First-principles data

According to r²SCAN+rVV10, S-covered TiN(100) at a coverage of 2.8 S atoms/nm², starting from the clean surface (0.71 nm² slab cell) (remark: a rebuilt layer, which a real surface needn't reach) has a mean Bader charge before the modification (surface Ti bonded to 1 S of the added atoms) of 1.84 e, a mean Bader charge after the modification (surface Ti bonded to 1 S of the added atoms) of 1.86 e, a mean length of the intact back bonds to N before the modification (surface Ti bonded to 1 S of the added atoms) of 2.118 Å and a mean length of the intact back bonds to N after the modification (surface Ti bonded to 1 S of the added atoms) of 2.183 Å.

At the r²SCAN+rVV10 level, S adsorbed on clean Ru(10$\bar{1}$0), coverage 1.1 nm⁻² (0.92 nm² slab cell) (remark: r2SCAN+rVV10's magnetism here may be an artefact) shows a mean Bader charge before the modification (surface Ru bonded to 1 S of the added atoms) of -0.04 e, a mean Bader charge after the modification (surface Ru bonded to 1 S of the added atoms) of 0.08 e, a mean length of the intact back bonds to Ru before the modification (surface Ru bonded to 1 S of the added atoms) of 2.635 Å and a mean length of the intact back bonds to Ru after the modification (surface Ru bonded to 1 S of the added atoms) of 2.655 Å.

According to r²SCAN+rVV10, the tetragonal SrTiO$_{3}$(001) surface with SrO termination, bare to begin with, plus 14.9 adsorbed HF per nm² (1.21 nm² slab cell) (remark: a rebuilt layer, which a real surface needn't reach) has a mean Bader charge before the modification (surface Sr bonded to 5 F of the added atoms) of 1.61 e, a mean Bader charge after the modification (surface Sr bonded to 5 F of the added atoms) of 1.71 e, a mean length of the intact back bonds to O before the modification (surface Sr bonded to 5 F of the added atoms) of 2.658 Å and a mean length of the intact back bonds to O after the modification (surface Sr bonded to 5 F of the added atoms) of 2.865 Å.

According to r²SCAN+rVV10, 4H-SiC(11$\bar{2}$0), clean before adsorbing 14.9 O nm⁻² (1.07 nm² slab cell) (remark: a lower structure may exist; a rebuilt layer, which a real surface needn't reach) has a mean Bader charge before the modification (surface Si bonded to 1 O of the added atoms) of 2.91 e, a mean Bader charge after the modification (surface Si bonded to 1 O of the added atoms) of 2.99 e, a mean length of the intact back bonds to C before the modification (surface Si bonded to 1 O of the added atoms) of 1.887 Å and a mean length of the intact back bonds to C after the modification (surface Si bonded to 1 O of the added atoms) of 1.900 Å.